When Ge2P2S6 (P21/c) is calculated with r²SCAN, the bulk modulus is 20 GPa.

When Y6Mg23Ru (Fm-3m) is calculated with r²SCAN, the imaginary part of the interband dielectric function at 0.5 eV is 122, the imaginary part of the interband dielectric function at 0.75 eV is 81, the imaginary part of the interband dielectric function at 1 eV is 50, the imaginary part of the interband dielectric function at 1.25 eV is 51, the imaginary part of the interband dielectric function at 1.5 eV is 29 and the imaginary part of the interband dielectric function at 2 eV is 19.

We ran r2SCAN+rVV10 on C12H18Br2N2O2 (P-1) and found that its shortest H–O distance is 0.97 Å, its shortest C–H distance is 1.08 Å, its shortest C–N distance is 1.34 Å, its smallest carbon–carbon separation d<sub>min</sub> is 1.38 Å and its shortest H–Br distance is 2.28 Å.

When tetragonal ScCo<sub>2</sub>NiB (P4/mmm) is calculated with r²SCAN, the EFG V<sub>zz</sub> (Sc) is -1.10 ×10²¹ V/m², the η<sub>Q</sub>(Sc) is 0.00, the modulus of the scandium nuclear quadrupole coupling e²Qq/h is 5.86 MHz, the position of the highest-frequency peak in the scandium NQR spectrum is 1.26 MHz, the EFG V<sub>zz</sub> (Co) is -4.91 ×10²¹ V/m² and the η<sub>Q</sub>(Co) is 0.11.

When trigonal Li<sub>3</sub>CeAs<sub>2</sub> (P-3m1) is calculated with r²SCAN, the E<sub>form</sub> is -1.15 eV/atom.

We ran r2SCAN+rVV10 on orthorhombic RbNa<sub>2</sub>LiCl<sub>4</sub> (Cmcm) and found that its volume per atom is 24.0 Å^3/atom.

When ErMnNi4 (F-43m) is calculated with r²SCAN, the elastic constant C<sub>11</sub> is 225 GPa, the elastic constant C<sub>12</sub> is 117 GPa and the elastic constant C<sub>44</sub> is 72.9 GPa.

When trigonal SrCa<sub>2</sub>As<sub>2</sub> (P-3m1) is calculated with r2SCAN+rVV10, the elastic constant C<sub>11</sub> is 76.0 GPa, the elastic constant C<sub>12</sub> is 33.2 GPa, the elastic constant C<sub>13</sub> is 28.6 GPa, the elastic constant C<sub>33</sub> is 48.9 GPa, the elastic constant C<sub>44</sub> is 34.0 GPa and the elastic constant C<sub>14</sub> is -5.1 GPa.